Compound  Space group  System  Theory  Result  observed
NbMoN2  P-6m2  -  SevenNet-0 (machine-learned potential)  shear modulus (Hill average) 70.48 GPa; Young's modulus (Hill average) 196.4 GPa; elastic constant C11 374.7 GPa; elastic constant C12 257.4 GPa; elastic constant C13 235.3 GPa; elastic constant C33 592.9 GPa  -
Si5C3Ge2  P3m1  -  SevenNet-l3i5 (machine-learned potential)  shear modulus (Hill average) 24.21 GPa; Young's modulus (Hill average) 67.03 GPa; elastic constant C11 176.1 GPa; elastic constant C12 72.12 GPa; elastic constant C13 58.65 GPa; elastic constant C33 144.2 GPa  -
Al4P3As  Pm  -  GFN1-xTB (tight binding)  shear modulus (Hill average) 35.27 GPa; Young's modulus (Hill average) 90.45 GPa; Poisson's ratio (Hill average) 0.282; Vickers hardness (empirical estimate) 5.326 GPa; longitudinal speed of sound in a polycrystal 6.595 km/s; transverse speed of sound in a polycrystal 3.633 km/s  -
Li2VNbO6  R-3  -  PET-OMAD-S (machine-learned potential)  shear modulus (Hill average) 97.15 GPa; Young's modulus (Hill average) 237.9 GPa; elastic constant C11 276.8 GPa; elastic constant C12 59.26 GPa; elastic constant C13 89.73 GPa; elastic constant C33 265.7 GPa  -
SnSiO4  F-43m  -  rigid-ion Morse (force field)  shear modulus (Hill average) 23.36 GPa; Young's modulus (Hill average) 64.89 GPa; elastic constant C11 113.3 GPa; elastic constant C12 89.59 GPa; elastic constant C44 36.68 GPa; Poisson's ratio (Hill average) 0.389  -
In4AlSb5  Imm2  -  PET-OMAD-S (machine-learned potential)  shear modulus (Hill average) 20.86 GPa; Young's modulus (Hill average) 53.53 GPa  -
MgTa2O6  P-421m  -  SevenNet-0 (machine-learned potential)  shear modulus (Hill average) 79.05 GPa; Young's modulus (Hill average) 204.5 GPa; energy relative to the P42/mnm order 25.01 meV/atom; Poisson's ratio (Hill average) 0.293; longitudinal speed of sound in a polycrystal 6.018 km/s; transverse speed of sound in a polycrystal 3.253 km/s  -
Cu2ScGaO4  P-3m1  -  SevenNet-l3i5 (machine-learned potential)  shear modulus (Hill average) 47.21 GPa; Young's modulus (Hill average) 127.8 GPa; elastic constant C11 191.4 GPa; elastic constant C12 82.43 GPa; elastic constant C13 106.7 GPa; elastic constant C33 432.1 GPa  -
YScAlN3  P3m1  -  SevenNet-l3i5 (machine-learned potential)  shear modulus (Hill average) 92.46 GPa; Young's modulus (Hill average) 236.8 GPa; elastic constant C11 301.5 GPa; elastic constant C12 131.6 GPa; elastic constant C13 94.86 GPa; elastic constant C33 376.6 GPa  -
rock-salt NbC  Fm-3m  -  PET-OMat-S (machine-learned potential)  shear modulus (Hill average) 149.9 GPa; Young's modulus (Hill average) 382.3 GPa; elastic constant C11 582.1 GPa; elastic constant C12 134.2 GPa; elastic constant C44 114.0 GPa; Poisson's ratio (Hill average) 0.275  shear modulus 188 GPa (B1, 300 K), Young's modulus 580 GPa, C11 620 GPa (rock salt, single crystal), C12 200 GPa (rock salt, single crystal), C44 150 GPa (rock salt, single crystal), Poisson's ratio 0.21 (fcc)
MgTe  Fm-3m  relaxed from the rocksalt structure  PBE+D3  shear modulus (Hill average) 34.02 GPa; Young's modulus (Hill average) 83.29 GPa; elastic constant C11 99.77 GPa; elastic constant C12 25.59 GPa; elastic constant C44 32.12 GPa  -
Al4Ta3C6  R-3m  -  PET-OMAD-S (machine-learned potential)  shear modulus (Hill average) 137.3 GPa; Young's modulus (Hill average) 341.2 GPa; elastic constant C11 408.6 GPa; elastic constant C12 159.9 GPa; elastic constant C13 113.4 GPa; elastic constant C33 398.2 GPa  -